Simulation summary

Calculations on hexagonal TlLaMg (space group P-62m, no. 189) (-0.8% [11-20] uniaxial strain) with PBEsol yield a total energy per atom referenced to zero strain of 0.366 meV/atom and a uniaxial stress σ (positive in tension) of -0.545 GPa.
Calculations on orthorhombic Mo<sub>4</sub>W<sub>3</sub> (space group Fmmm, no. 69) ((001) plane strained biaxially by -0.8%) with CHGNet 0.3.0 (machine-learned potential) yield a total energy per atom referenced to zero strain of 1.717 meV/atom and a half-trace of the in-plane stress tensor (compression negative) of -2.129 GPa.
With AM05, we obtain for orthorhombic NiPtSi<sub>2</sub> (space group Pmn2<sub>1</sub>, no. 31) a density of electronic states g(E) within roughly 0.2 eV on either side of the Fermi level of 0.263 states/eV per atom.
With r2SCAN, we obtain for trigonal CuGa (space group P3m1, no. 156) (remark: doubtful: it includes the strain energy of another functional's geometry) a formation energy of 0.1 eV atom⁻¹.
With LDA, we obtain for hexagonal SnGaMn<sub>6</sub> (space group P-6m2, no. 187) (ferromagnetic configuration) a density of electronic states g(E) within roughly 0.2 eV on either side of the Fermi level of 1.502 states/eV per atom, a spin polarisation near the Fermi level of 61.48 % and a highest spin magnetic moment among all atomic sites of 1.189 μ_B.
With r2SCAN, we obtain for B2 PdCu (space group Pm-3m) a mean Fermi velocity ⟨v<sub>F</sub>⟩ of 4.368 10⁵ m/s.
Calculations on tetragonal VTa<sub>3</sub>S<sub>10</sub> (space group P4mm, no. 99) (pressure: 4 GPa) with r2SCAN yield a density of electronic states g(E) within roughly 0.4 eV on either side of the Fermi level of 0.376 states/eV per atom and a spin polarisation near the Fermi level of 34.45 %.
With PBE0, we obtain for tetragonal ScRbF<sub>4</sub> (space group P4/mbm, no. 127) a computed direct gap E<sub>g</sub>,dir of 9.295 eV.
Calculations on monoclinic NbBiBr<sub>8</sub> (space group C2/m, no. 12) ((001) plane strained biaxially by -1.5%) with PBE+D3(BJ) yield a length of lattice vector a of 11.90 Å, a unit cell dimension b of 7.919 Å, a cell parameter along the c axis of 8.837 Å, a mass per unit volume of 4.958 g/cm³, an average nearest-neighbour interatomic distance of 2.605 Å and a shortest bond length from Bi to its first coordination sphere of 2.767 Å.
With PBE, we obtain for monoclinic Zn<sub>3</sub>BeTe<sub>4</sub> (space group Cm, no. 8) (+2% [001] uniaxial strain) a volume per atom of 28 Å³ per atom.
With HSE03, we obtain for hexagonal barium metatitanate (space group P6<sub>3</sub>/mmc, no. 194) a computed VBM–CBM gap of 2.8 eV. As measured, BaTiO3 (P4mm) has a band gap of 3.3 eV (n-type).
With r2SCAN+D3(BJ), we obtain for rhombohedral GaInNSb (space group R3m, no. 160) ((0001) plane strained biaxially by +2.4%) a density of electronic states g(E) within roughly 0.2 eV on either side of the Fermi level of 0.163 states/eV per atom.